Simulation summary

AlSb2Se2Cl4 (space group P-1, #2), (001) surface, slab: large | r²SCAN+rVV10 | E_ads of CO (this calculation's functional): -0.19 eV
DyHfF7 (space group P21), (001) surface | r2SCAN | E_ads of CO (this calculation's functional): -0.337 eV | adsorbate bond length d(CO): 1.121 Å
Sr2AgCd (space group Amm2, #38), (001) surface | r²SCAN+rVV10 | E_ads of CO (this calculation's functional): -0.94 eV
TlIn2I3 (space group P21/m, #11), (101) surface | r²SCAN+rVV10 | E_ads of CO (this calculation's functional): -0.203 eV | adsorbate bond length d(CO): 1.129 Å
Cs4InI5 (space group R-3m, #166), (0001) surface | r²SCAN+rVV10 | E_ads of CO (this calculation's functional): -0.241 eV | adsorbate bond length d(CO): 1.128 Å
Rb2Sn3Br8 (space group C2/m), (31-1) surface | r²SCAN+rVV10 | E_ads of CO (this calculation's functional): -0.221 eV | adsorbate bond length d(CO): 1.125 Å
caesium hexafluorohafnate (space group P-3m1, #164), (0001) surface | r2SCAN | E_ads of CO (this calculation's functional): -0.127 eV | adsorbate bond length d(CO): 1.126 Å